First-principles data

1. Cu₆FeGeS₈ (No. 216): HSE computed band gap in one spin channel 1.90 eV
2. MoPdPt₄ intermetallic (No. 12): r²SCAN bare plasma frequency ωpl 4.44 eV, RMS Fermi velocity 3.30 ×10⁵ m/s, bulk resistivity × electron mean free path 9.12 ×10⁻¹⁶ Ω m², minimum plasma frequency 3.86 eV, ωp,max 5.34 eV, product of bulk resistivity and mean free path (ρ0λ) along the optimal axis 6.82 ×10⁻¹⁶ Ω m²